Calculated properties

r²SCAN+rVV10 run on BaBi3Pd (Pmn21) finished: volume-normalised absorption cross-section of a small spherical particle in water over 400–700 nm = 18 μm²/μm³, volume-normalised absorption cross-section of a small spherical particle in water over 700–1350 nm = 6.0 μm²/μm³
DFT (r2SCAN) run on GaPd5Te (P4/mmm) finished: volume-normalised absorption cross-section of a small spherical particle in water over 400–700 nm = 17 μm²/μm³, volume-normalised absorption cross-section of a small spherical particle in water over 700–1350 nm = 3.4 μm²/μm³